| formula | space group | system | theory | rigidity modulus [GPa] | elastic modulus [GPa] |
|---|---|---|---|---|---|
| hexagonal TbCuGe | P6$_{3}$mc, no. 186 | - | GGA-PBEsol | 61 | 153 |
| monoclinic ZnBe$_{2}$Te$_{3}$ | Cc, no. 9 | - | r²SCAN | 36 | 88 |
| orthorhombic Nd$_{2}$Ti$_{3}$O$_{8}$Br$_{2}$ | Pbcn, no. 60 | - | r²SCAN+rVV10 | 51 | 130 |
| orthorhombic Co$_{2}$(TeO$_{3}$)F$_{2}$ | Pnma, no. 62 | - | r²SCAN+U | 44 | 111 |
| orthorhombic Co$_{5}$B$_{16}$ | Pmma, no. 51 | - | r²SCAN | 187 | 457 |
| CaPtGa | Pnma | no spin | r²SCAN | 25.6 | 70.2 |
| SbAsSe3 | Pnma | - | r²SCAN+rVV10 | 17 | 43 |
| monoclinic SrIn$_{2}$I$_{8}$ | C2/m, no. 12 | - | r²SCAN+rVV10 | 4 | 10 |